Computed values

baddeleyite-type HfO2, W_Hf–Mg_Hf complex, charge -2, spin 1, about C1 symmetry, nucleus: W with 7 O at 1.96 to 2.22 Å, part of the defect and with the most spin by hybrid DFT (HSE06) (remark: transition-metal guests' couplings missed their lab check; much of the isotropic part may be the PAW potential's error; the PAW potential made test molecules' isotropic parts too large; the orbital term is left out, and may be large; the isotropic part lacks core polarization; in a test radical the isotropic part was over 25% off the all-electron value) -> A_iso(¹⁸³W) -176 MHz
amorphous Ga-Zn oxide (Ga:Zn = 1:1), Zn atom (bonded to 4 O and 1 H; to 4 O without the defect; 1.79 Å from the defect) at interstitial H (charge -1; as H on metal; nearest metals Zn at 1.7 Å, Zn at 1.8 Å, Zn at 2.3 Å, Zn at 2.4 Å and Zn at 2.7 Å) by HSE06 on r²SCAN geometries (remark: such values missed their lab check; a learned potential made the glass; usually not the lowest form at this charge; includes a lasting rearrangement of the glass) -> ⁶⁷Zn quadrupolar coupling constant C_Q 15.7 MHz
zinc-blende GaAs in F-43m, As on Ga's site next to O on As's site, charge +1, C3v symmetry, local vibrational mode: the only one, 2-fold degenerate by DFT (r2SCAN) -> harmonic ¹⁶O → ¹⁸O isotope shift for the defect O atom -22.1 cm-1
gas-phase ion-pair formation e⁻ + Se(NEtMe)2 → Se(NEtMe)⁻ + NEtMe⁺ (rearranged) + e⁻ by ωB97M-V//ωB97X-D3(BJ) (remark: not checked against measurements) -> reaction threshold energy from thermochemistry at 0 K 5.49 eV
α-quartz SiO2(0001) terminated by geminal silanols at 9.7 per nm², reaction O-H* + AlMe3 → O-AlMe2* + CH4 (first ligand exchange), 1.44 nm² surface cell by transition-state theory on ωB97M-V//r²SCAN+rVV10 (remark: r2SCAN+rVV10 missed its lab check on barriers) -> log rate (base 10, s⁻¹ per free site) with the gas at 1 Torr as the initial state, at 100 °C 1.9, log rate (base 10, s⁻¹ per free site) with the gas at 1 Torr as the initial state, at 200 °C 1.2, log rate (base 10, s⁻¹ per free site) with the gas at 1 Torr as the initial state, at 300 °C 0.8, log rate (base 10, s⁻¹ per free site) with the gas at 1 Torr as the initial state, at 400 °C 0.6, log10(k/s⁻¹) from the adsorbed state at 100 °C 2.9, log10(k/s⁻¹) from the adsorbed state at 200 °C 4.9
amorphous In2O3 (a-In2O3), O atom (bonded to 4 In at 2.14 to 2.21 Å), defect-free, melt-quenched sample 5 by r²SCAN with semicore states (remark: such values missed their lab check; a learned potential made the glass) -> oxygen-17 quadrupolar coupling C_Q 1.52 MHz
hexagonal La2O3, N_O–Hf_La complex, charge +1, spin 1/2, on the O site with 6 La at a mean 2.73 Å, about C1 symmetry, nucleus: La with 6 O at 2.36 to 2.77 Å and 1 N at 2.65 Å, 2.65 Å from the atom with the most spin by PBEsol on HSE06 geometries (remark: this charge is never the stable one) -> Voronoi spin population of the atom 0.041 electrons
splitting of chemisorbed Al(CH3)3Cl into adsorbed Al(CH3)3 and a chlorine adatom on Al-terminated NiAl(100) by rev-vdW-DF2 (remark: this method puts whole depositions too far uphill; a bond is so stretched that an adsorbate may be little more than its pieces) -> ΔE of reaction with adsorbates at infinite separation -0.22 eV
wet-etch step in which H3PO4 in water breaks the Si-N bond of the SiCN cluster model SiF3-N(CH3)2, 3 additional explicit H₂O, etchant at 1 mol L⁻¹, associative reaction path by r²SCAN-D4/SMD//B3LYP-D4 (remark: this method missed its lab check; in ωB97M-V/SMD it lies below a neighboring minimum, so is no barrier from that side) -> ΔG(separated reactants → H-transfer TS3) at 25 °C -74.6 kJ mol⁻¹
CHCHCHCHCCHCH* dissociating to CHCHCCHCCHCH* + H* on Al/Cu-terminated η2-CuAl(001) (b < c < a) by harmonic transition-state theory on RPBE//rev-vdW-DF2 -> log₁₀ of the forward rate constant kf (s⁻¹) at 200 °C 4.2, log₁₀ of the forward rate constant kf (s⁻¹) at 300 °C 5.8, log₁₀ of the forward rate constant kf (s⁻¹) at 400 °C 7.0, log₁₀(k_−1/s⁻¹), reverse step, per site with θ = 1 for each reacting adsorbate, T = 300 °C 3.6
HfSiO4 in I41/amd, P on Si's site next to a vacancy of O, charge 0, spin 1/2, about Cs symmetry, nucleus: Hf with 7 O at 2.11 to 2.26 Å, with the most spin by PBEsol on HSE06 geometries (remark: hardly checked against measurements for such a metal; this charge is never the stable one; the orbital term is left out, and may be large; the isotropic part lacks core polarization) -> ¹⁷⁷Hf isotropic hyperfine parameter a_iso 90.6 MHz, ¹⁷⁷Hf dipolar HFC A_dip (A∥ = A_iso + 2A_dip) 11.1 MHz
Cl-covered Ir(100) at a coverage of 6.8 Cl atoms/nm², starting from the clean surface, reaction Cl(g) → Cl(surface), 1.18 nm² surface cell by r²SCAN+rVV10 (remark: this method missed its lab check) -> average reaction energy from zero to this coverage -3.62 eV
reactant complex of the gas-phase oxygen transfer Ru(cymene) + N2O → RuO(cymene) + N2, triplet; cymene: p-cymene by PW6B95-D3(BJ)//ωB97X-D3(BJ) (ωB97X-V for some structures) (remark: not checked against measurements) -> H − H(separated reactants) at 298 K -78.6 kJ mol⁻¹
adsorbed SiHI2 on the mixed Ru/Si-terminated (110) surface of CsCl-type RuSi with a precoverage of 5.1 I atoms per nm², surface cell area 0.97 nm² by r²SCAN+rVV10//rev-vdW-DF2 (remark: the same calculation in rev-vdW-DF2 missed its lab check on clean surfaces) -> formation energy relative to HI(g), SiH4(g) and H2(g) -2.07 eV, ΔΔE_ads vs. clean surface (positive = weaker binding) 1.57 eV
cubic IrAl in No. 221, iodine trapped by the aluminum vacancy, I adjacent to 8 Ir and 6 Al by DFT (r2SCAN) (remark: the real crystal is probably full of vacancies, unlike this ideal one) -> Bader charge on I 0.30 e, Bader atomic volume of iodine 16.5 Å^3
amorphous indium zinc oxide with an atomic In:Zn ratio of 2:1, Zn atom (bonded to 4 O; 3.98 Å from the defect) at an O vacancy with one H 3.3 Å away (charge -1; as H on metal; the missing O was bonded to 3 In and 1 Zn; the metals nearest to the vacant site are In at 1.8 Å, In at 1.9 Å, In at 2.0 Å, In at 3.4 Å and In at 3.5 Å) by DFT (r2SCAN) (remark: not checked against measurements; a learned potential made the glass; metals trap two of the electrons, and in HSE06 such forms are almost never as stable as charge +1; without the cell's charged background, about 0.2 eV higher per unit of positive charge; with the core hole its sign may differ) -> Zn 1s XPS binding energy shift (initial-state approximation) referenced to the mean of all Zn sites in the defect-free film 0.17 eV, initial-state zinc 1s core-electron binding energy minus that of the same atom without the defect 0.15 eV
SiH(GeH3)2-GeH3 + OH⁻ + N(CH3)4⁺ reaction (aqueous, Si-Ge cleavage, SiGe cluster model), associative reaction path, 1 M etchant as a preformed complex, 3 added explicit waters by ωB97M-V/SMD//B3LYP-D4 (remark: this method missed its lab check; no saddle was found, so a constrained structure stands in for it) -> ΔE(TS2, Si–Ge cleavage) relative to separated reactants -27.9 kJ mol⁻¹
amorphous indium gallium oxide with an atomic In:Ga ratio of 1:2, hydroxyl's O at interstitial H (charge +1) by LAK on r²SCAN geometries (remark: such values missed their lab check; a learned potential made the glass; some sites aren't minima in HSE06; some sites include a lasting rearrangement of the glass) -> mean abs(C_Q) of ¹⁷O bonded to 1 In and 1 Ga (10 sites) 6.38 MHz, mean abs(C_Q) of ¹⁷O bonded to 1 In and 2 Ga (4 sites) 5.54 MHz
Si, Au_Si–Al_Si complex, lowest-energy configuration for each charge state by DD-r²SCAN (remark: the spin is unsure) -> lowest principal elastic dipole moment at charge 0 (positive sign: defect expands the lattice) -2.1 eV, second-largest principal component of the elastic dipole tensor for charge state 0 (positive if the defect expands the lattice) 8.1 eV, largest principal value of the elastic dipole tensor in charge state 0 (positive for lattice expansion) 8.1 eV
protonolysis reaction HfH(CH3O)3(g) + H2(g) → HfH2(CH3O)2(g) + CH3OH(g) by ωB97X-D3(BJ) -> S(products) − S(reactants) at 298 K and 1 bar 52.6 J/(mol K), zero-point energy difference (products minus reactants) 14.9 kJ mol⁻¹
4H-SiC(0001), with one OH on each top Si atom, ordered monolayer of the aminosilane C16H34F3NSi (O-H* + R-SiMe2(NMe2) → O-SiMe2R* + HNMe2, R = 12,12,12-trifluorododecyl) by rev-vdW-DF2 (remark: not checked against measurements; on the hexagonally stacked one of this polytype's two terraces; a small difference, which magnifies errors; at one density or more, the reference surface relaxed to a lower form) -> ΔE_rxn per additional molecule for a coverage change from 2.04 to 2.44 nm⁻² (exothermic if negative) -0.7 eV, ΔE_rxn per additional molecule for a coverage change from 2.44 to 3.05 nm⁻² (exothermic if negative) -0.8 eV
non-crystalline GaF3, ligand transfer F* + Hacac → acac* + HF, which hands acac to a top Ga atom (originally bonded to 5 F), 1.39 nm² surface cell by RPBE//r²SCAN+rVV10 (remark: r2SCAN+rVV10 missed its lab check on barriers; a lower path may exist; one site of one small amorphous model; other bonds change too; the product has a lower form) -> overall barrier including desorption (largest rise from any state to a later one) 0.89 eV
reaction Si3H8* → SiH3SiH2* + SiH3* on Si-terminated tetragonal MoSi2(112) precovered with 3.6 (Cp) per nm², surface cell area 1.65 nm² by harmonic transition-state theory on optB88-vdW//rev-vdW-DF2 (remark: the same calculation in rev-vdW-DF2 missed its lab check on clean surfaces' barriers; the barrier may be too high, as the path starts above the reactants' lowest state; the layer rearranges into a higher form than its reference, and a lower one may exist; the search may have missed a lower arrangement of the layer) -> log₁₀ of the forward rate constant kf (s⁻¹) at 200 °C -6.9, log₁₀ of the forward rate constant kf (s⁻¹) at 300 °C -3.8, log₁₀ of the forward rate constant kf (s⁻¹) at 400 °C -1.5, log10 of the reactive sticking coefficient at 300 °C, neglecting site blocking by the layer -16.1
an O vacancy near the interface of amorphous SiO2 on β-Ga2O3(010), 0.8 Å into the β-Ga2O3 from interface 1, at a site bonded to 2 Ga + 1 Si by TASK (remark: one site in one model; shallow levels aren't counted; includes a wider rearrangement of the stack) -> most stable charge state q with Fermi level at the valence-band maximum of β-Ga2O3 2 e, favoured charge state q at EF = E_CBM of β-Ga2O3 0.00 e
splitting of CH2C(N)NC* into CH2CN* + CN* on the mixed aluminum/ruthenium-terminated RuAl(110) surface by rev-vdW-DF2 (remark: this method missed its lab check) -> forward barrier Ea,fwd, referenced to the adsorbed reactant 0.96 eV
ZrO2(-111) (monoclinic phase, bare surface), ligand transfer O* + COCl2 → O-COCl* + Cl*, which hands Cl to a top Zr atom (originally bonded to 6 O), 1.33 nm² surface cell by RPBE//r²SCAN+rVV10 (remark: not checked against measurements; a lower path may exist) -> activation energy from the adsorbed state 0.23 eV, transition-state energy vs. reactants at infinite separation 0.43 eV, activation energy of the reverse reaction 1.85 eV, max_(i<j) (Ej − Ei) along the reaction path 0.43 eV
alpha-Al2O3 in No. 167, Cr_Al, charge state -1, 4 unpaired electrons, free-carrier scattering neglected, defect concentration 1 × 10²⁰ cm⁻³, T = 300 K, RTA by r²SCAN + T-matrix and Boltzmann transport (remark: this method missed its lab check on dopants that give free carriers; the defect's scattering is probably a little low; leaves out scattering by the defect's spin or reorientation) -> phonon frequency at 50% thermal conductivity accumulation 4.7 THz, phonon mean-free-path threshold below which 50% of heat conduction occurs 38 nm
galena (PbS) in No. 225, Sc_Pb, optimal growth conditions for doping, Sc at -3.59 eV and Pb at 0 eV on a chemical-potential scale where the pure elements are 0 by r²SCAN+rVV10 with HSE06 band edges (remark: not checked against measurements) -> formation energy E_f of the defect with charge +1 for a Fermi level at the top of the valence band -0.32 eV, ΔHf (EF = E_VBM + Eg/2) 0.08 eV
clean Ge(001)-2×1, band of the umbrella of SiH3 bonded to Si (one mode per cell) at the reacting site after the step Si2H6(g) → Si2H5* + H* (at neighbouring atoms of two dimers in one row (bare Ge and bare Ge)), 2.6 nm² cell by r²SCAN+rVV10 (remark: not checked against measurements; the product may have lower forms) -> surface-normal component of the infrared intensity per cell 0.7 km/mol
gaseous ZnH(OtBu), name: (tert-butoxo)hydridozinc by G0W0@ωB97X-D3(BJ)//ωB97X-D3(BJ) (remark: not checked against measurements) -> negative of the energy of occupied level 14 relative to vacuum, counted from the highest, degenerate levels grouped 17.5 eV, negative of the energy of occupied level 15 relative to vacuum, counted from the highest, degenerate levels grouped 18.6 eV, negative of the energy of occupied level 16 relative to vacuum, counted from the highest, degenerate levels grouped 22.4 eV, negative of the energy of occupied level 17 relative to vacuum, counted from the highest, degenerate levels grouped 24.6 eV, negative of the energy of occupied level 18 relative to vacuum, counted from the highest, degenerate levels grouped 29.6 eV
decomposition of Co(CH2CHCH2)(CO)3* to Co(CH2CHCH2)(CO)2* + CO* on N(CH3)2-covered Co/Si-terminated CoSi(100) at 2.6 N(CH3)2/nm², surface cell area 1.56 nm² by optB88-vdW//rev-vdW-DF2 (remark: the same calculation in rev-vdW-DF2 missed its lab check on clean surfaces' barriers; an adsorbed state may be short-lived) -> forward barrier Ea,fwd, referenced to the adsorbed reactant 0.12 eV
In-Ga-Zn oxide (amorphous, 10:1:1 metal atomic ratio), O atom (bonded to 3 In and 1 Ga; 3.59 Å from the defect) at an O vacancy (charge +2; the missing O was bonded to 4 In; nearest metals In at 2.1 Å, In at 2.2 Å, In at 2.5 Å, In at 2.7 Å and In at 3.0 Å) by HSE06 on r²SCAN geometries (remark: such values missed their lab check; a learned potential made the glass; includes a lasting rearrangement of the glass) -> oxygen-17 quadrupolar coupling C_Q 3.28 MHz